Computed values

ZrHfSnTe₆ (zirconium hafnium tin telluride) [No. 156] | r²SCAN+rVV10 | formation energy per atom: -0.72 eV atom⁻¹
Mn-Pt-Ni compound MnPt₃Ni₁₂ [No. 123] | DFT-PBEsol | formation energy per atom: -0.06 eV atom⁻¹
TaAg3 [Fm-3m] | r²SCAN+SOC | formation energy per atom: 0.49 eV atom⁻¹
Y-Zn-Al compound YZnAl [No. 44] | hybrid DFT (HSE06) (remark: doubtful: it includes the strain energy of another functional's geometry) | formation energy per atom: -0.53 eV atom⁻¹
In₃PAs₂ [No. 164] | vdW-DF | formation energy per atom: 0.00 eV atom⁻¹
Lu₃O₄At [No. 123] | SCAN | formation energy per atom: -3.37 eV atom⁻¹
ScVNO [No. 123] | TPSS (remark: doubtful: it includes the strain energy of another functional's geometry) | formation energy per atom: -2.02 eV atom⁻¹
Sc₄Ir₃RhPt₄Zn₄ [No. 215] | DFT-PBEsol | formation energy per atom: -0.77 eV atom⁻¹